Simulation summary

According to DFT-r2SCAN, Y4Pt5Zn (C2/m) has a worst-axis resistivity scaling figure of merit ρ0 × λ of 31.2 ×10⁻¹⁶ Ω m².

According to DFT-r2SCAN, Sn2IrNiCa2 (Ibam) has a worst-axis resistivity scaling figure of merit ρ0 × λ of 33.3 ×10⁻¹⁶ Ω m² and a spin polarization of the current of 8 %.

According to DFT-r2SCAN, Y3ZnIn3 (C2/m) has a worst-axis resistivity scaling figure of merit ρ0 × λ of 38.0 ×10⁻¹⁶ Ω m² and a spin polarization of the current of 22 %.

According to r2SCAN+rVV10, scandium diiodide (P63mc) has a worst-axis resistivity scaling figure of merit ρ0 × λ of 395 ×10⁻¹⁶ Ω m² and a spin polarization of the current of 18 %.

According to DFT-r2SCAN, Mo6RbSe7 (R-3) has a worst-axis resistivity scaling figure of merit ρ0 × λ of 429 ×10⁻¹⁶ Ω m².

According to DFT-r2SCAN, Ag4Pt3 (C2/m) has a worst-axis resistivity scaling figure of merit ρ0 × λ of 20.1 ×10⁻¹⁶ Ω m².

According to DFT-r2SCAN, Sc2RhPtAl4 (Amm2) has a worst-axis resistivity scaling figure of merit ρ0 × λ of 16.8 ×10⁻¹⁶ Ω m².

At the DFT-r2SCAN level, Ni7Si2Sb (I4/mmm) shows a worst-axis resistivity scaling figure of merit ρ0 × λ of 13.0 ×10⁻¹⁶ Ω m².

At the DFT-r2SCAN level, CuTi4Zr (P4/mmm) shows a worst-axis resistivity scaling figure of merit ρ0 × λ of 17.2 ×10⁻¹⁶ Ω m².

According to r2SCAN+U, WMn2Ba3O9 (P-3m1) has a worst-axis resistivity scaling figure of merit ρ0 × λ of 723 ×10⁻¹⁶ Ω m² and a spin polarization of the current of 100 %.

At the DFT-r2SCAN level, IrEu4 (I41/amd) shows a worst-axis resistivity scaling figure of merit ρ0 × λ of 40.6 ×10⁻¹⁶ Ω m² and a spin polarization of the current of -19 %.

At the DFT-r2SCAN level, BaYCuSi3 (Fmmm) shows a worst-axis resistivity scaling figure of merit ρ0 × λ of 40.7 ×10⁻¹⁶ Ω m².

According to DFT-r2SCAN, Nb5Ge3 (P63/mcm) has a worst-axis resistivity scaling figure of merit ρ0 × λ of 34.2 ×10⁻¹⁶ Ω m².

At the DFT-r2SCAN level, Al4PtRu2Ni (R-3m) shows a worst-axis resistivity scaling figure of merit ρ0 × λ of 18.1 ×10⁻¹⁶ Ω m².

At the DFT-r2SCAN level, RhLa3 (Pnma) shows a worst-axis resistivity scaling figure of merit ρ0 × λ of 31.3 ×10⁻¹⁶ Ω m² and a spin polarization of the current of 10 %.

According to DFT-r2SCAN, Ag4La3Ba (P4/mmm) has a worst-axis resistivity scaling figure of merit ρ0 × λ of 14.1 ×10⁻¹⁶ Ω m².

At the DFT-r2SCAN level, SrRh6Ge3Si (P-6m2) shows a worst-axis resistivity scaling figure of merit ρ0 × λ of 21.8 ×10⁻¹⁶ Ω m².

At the DFT-r2SCAN level, FeNi2 (Cmcm) shows a worst-axis resistivity scaling figure of merit ρ0 × λ of 12.4 ×10⁻¹⁶ Ω m² and a spin polarization of the current of 59 %.

At the DFT-r2SCAN level, BaRu2O8 (C2/m) shows a worst-axis resistivity scaling figure of merit ρ0 × λ of 169 ×10⁻¹⁶ Ω m² and a spin polarization of the current of 100 %.

According to DFT-r2SCAN, TiHfB4 (Immm) has a worst-axis resistivity scaling figure of merit ρ0 × λ of 24.7 ×10⁻¹⁶ Ω m².

At the DFT-r2SCAN level, V6YGe6 (Immm) shows a worst-axis resistivity scaling figure of merit ρ0 × λ of 40.0 ×10⁻¹⁶ Ω m².

At the DFT-r2SCAN level, PdUGe (Pnma) shows a worst-axis resistivity scaling figure of merit ρ0 × λ of 75.7 ×10⁻¹⁶ Ω m².

According to r2SCAN+rVV10, NbLa3Sb5 (P63/mcm) has a worst-axis resistivity scaling figure of merit ρ0 × λ of 52.2 ×10⁻¹⁶ Ω m².

According to DFT-r2SCAN, In3Co2La3 (P-62m) has a worst-axis resistivity scaling figure of merit ρ0 × λ of 77.3 ×10⁻¹⁶ Ω m².